First-principles data

According to LDA, CuAu<sub>2</sub>Zn intermetallic (space group P4mm, no. 99) has a DOS within ~0.2 eV of E<sub>F</sub> of 0.271 states/eV per atom and an average electron speed at the Fermi level of 11.35 10⁵ m/s.

According to LDA, AgAl<sub>4</sub> intermetallic (space group R-3m, no. 166) has a DOS within ~0.2 eV of E<sub>F</sub> of 0.352 states/eV per atom.

At the mBEEF level, the lanthanum zinc germanide LaZnGe (space group P6/mmm, no. 191) shows a DOS within ~0.2 eV of E<sub>F</sub> of 0.707 states/eV per atom.

According to PBEsol, TiRhZn intermetallic (space group P4mm, no. 99) has a DOS within ~0.2 eV of E<sub>F</sub> of 0.563 states/eV per atom, a polycrystalline shear modulus in the Voigt-Reuss-Hill approximation of 69.25 GPa, a Young's modulus (Voigt–Reuss–Hill average) of 181.4 GPa, a c<sub>11</sub> of 252.1 GPa, a c<sub>12</sub> of 112.6 GPa and a c<sub>13</sub> of 125.0 GPa.